crystal  space group  system  method  result
Ga3SbO6F2  P-31c  -  G0W0 with spin-orbit coupling  calculated bandgap 5.51 eV
Fe4 Ni1 Sb4  I4/m, no. 87  double counting: fixed, kelvin: 600  r²SCAN+DMFT at 600 K with a fixed double counting, paramagnetic  DMFT-calculated electronic gap of the paramagnet 0.0 eV; largest screened local moment along one axis from paramagnetic DMFT 1.58 μ_B
O7 Ta2 Zn2  C2/m, no. 12  -  r²SCAN+rVV10  magnetic moment per atom 0.00 Bohr magnetons per atom
F6 Nd1 Pr1  C2, no. 5  -  r2SCAN meta-GGA  bulk elastic modulus 122 GPa
Nb1 O1 Zr3  Pm-3m, no. 221  -  r2SCAN meta-GGA  volume 18.1 Å³ per atom
Ag23 F48 In1 K1 Ni7  P-1, no. 2  -  r²SCAN+U  D$_{calc}$ 6.01 g/cm³; E$_{compound}$ − E$_{competing}$ phases 23 meV/atom
Mn1 Sb1 Zn1  P2$_{1}$/m, no. 11  -  r2SCAN meta-GGA  G 37 GPa; modulus of elasticity 92 GPa
Ba2 Mg1 Sn1 Te4  P2/m, no. 10  -  r2SCAN meta-GGA  volume 36.5 Å³ per atom
Ge1 Ni1 P1  P2$_{1}$/c, no. 14  -  r2SCAN meta-GGA  D$_{calc}$ 6.23 g/cm³; E$_{compound}$ − E$_{competing}$ phases 47 meV/atom; E$_{coh}$ 4.25 eV/atom; Fermi-level density of states 0.13 per eV per atom
Ca2IrN  Cmcm  -  DFT-LDA  volume 17.8 Å³ per atom
Cu2Ti5O11  P-1  -  r2SCAN meta-GGA  D$_{calc}$ 3.94 g/cm³; E$_{compound}$ − E$_{competing}$ phases 66 meV/atom; E$_{coh}$ 6.26 eV/atom
Al1 Ge1 La1 O6 Sr1  F-43m, no. 216  -  G0W0 with spin-orbit coupling  calculated bandgap 6.02 eV